Simulation summary

DFT (PBEsol) predicts that Hf3C2 in P-3m1, no. 164 has an average DOS within approximately ±0.2 eV of the Fermi level of 0.474 states/eV per atom. PET-MAD-S 1.6+D3(BJ) (machine-learned potential) predicts that ordered In0.6Al0.4As0.2Sb0.8 in R3m, no. 160 (at a pressure of 0.5 GPa) has a softest optical mode frequency at q = 0 (negative if unstable) of 25.67 cm^-1. HSE12s predicts that 1T-VTe2 (-4.5% equibiaxial strain in (0001), other strain components zero) has a calculated energy band gap of 0.00 eV. LC-ωPBE gives CaLa2VO6 in R-3 a highest spin moment of any atom of 0.926 μB. r2SCAN meta-GGA predicts that Zr2Ni4ZnAl in P-3m1, no. 164 has a calculated energy band gap of 0.00 eV. r2SCAN meta-GGA gives ordered Sn0.8Ge0.2Te in R-3m, no. 166 a cell volume per atom of 31.1 Å^3/atom. vdW-DF3-opt1 gives ordered Nb3Te0.5Se0.5 in Pm-3, no. 200 a cell volume per atom of 17.4 Å^3/atom. r2SCAN meta-GGA predicts that M'-YTaO4 in P2/c, no. 13 has an εs of 15.8. HSE06 hybrid DFT predicts that HfNbN2 in P-3m1, no. 164 (m/n superlattice, m = 2, n = 2) (remark: doubtful: it includes the strain energy of another functional's geometry) has a formation energy from the elements of -1.47 eV/atom. HSE06 hybrid DFT predicts that MgPb5SSe5 in P2/m, no. 10 has a shortest S nearest-neighbour distance of 2.963 angstrom and a largest S–ligand distance in the first coordination shell of 3.006 angstrom. DFT (PBEsol) predicts that CaAlF6 in Fm-3m, no. 225 has a formation energy from the elements of -3.17 eV/atom. HSE06 hybrid DFT predicts that RbKPtC2 in P3m1 has a unit cell dimension a of 5.317 angstrom, a c-axis length of 5.215 angstrom, a crystal density of 4.469 g/cm3 and a mean nearest-neighbour distance of 2.147 angstrom. LAK predicts that CsRbO2Cl in Cm, no. 8 has a calculated energy band gap of 0.00 eV. DD-r2SCANH gives BeZnSeTe in Pmm2 (+3.6% uniaxial strain along [001]) (remark: doubtful: the step to a band edge, which was taken from another method's bands, may not hold here) a calculated energy band gap of 2.55 eV. HLE17 gives YCrF6 in R-3, no. 148 a calculated energy band gap of 3.03 eV. PET-OMAD-S (machine-learned potential) gives ordered AlAs0.4Sb0.6 in Imm2, no. 44 a formation energy from the elements of -0.23 eV/atom. DFT-LDA predicts that Nb2AlC in R3m (remark: doubtful: it includes the strain energy of another functional's geometry) has a formation energy from the elements of -0.57 eV/atom. r2SCAN meta-GGA predicts that ordered Mg0.25Hg0.25Zn0.5Te in Cm, no. 8 has a directionally averaged hole effective mass (harmonic mean) of 0.236 mₑ. r2SCAN+D3(BJ) gives RaMgPH in P3m1 (+1% biaxial strain in the (0001) plane) (remark: without LO-TO splitting) a maximum zone-center phonon frequency (no LO-TO splitting) of 1026 cm^-1. HSE06 hybrid DFT gives ordered Cs0.5Rb0.5NaSe in P4mm, no. 99 a calculated Eg (direct) of 2.993 eV and a directionally averaged hole effective mass (harmonic mean) of 1.123 mₑ. SevenNet-l3i5 (machine-learned potential) predicts that Al2NP in R3m, no. 160 has a K0 of 99 GPa. PBE0 gives Mg5ZnTeS2Se3 in P1, no. 1 (remark: doubtful: it includes the strain energy of another functional's geometry) an excess enthalpy over a mechanical mixture of R3 Mg5ZnS3Se3 and R3 Mg5ZnTe3Se3 of 1.880 meV/atom. r2SCAN+rVV10 predicts that MnCo2AgN in P4/mmm, no. 123 has a net magnetization of 1.36 μB/atom. optB86b-vdW predicts that WRu2Zn in P4/mmm, no. 123 has an average DOS within approximately ±0.2 eV of the Fermi level of 0.540 states/eV per atom and a Fermi velocity averaged over the Fermi surface of 3.757 10⁵ m/s.